HSE06 hybrid DFT predicts that Cs3K3H4F2 (space group No. 5) (remark: doubtful: the cell and its end members may not have kept one structure) has an energy of mixing from K3H2F and Cs3H2F in the Immm structure of 21.60 meV/atom.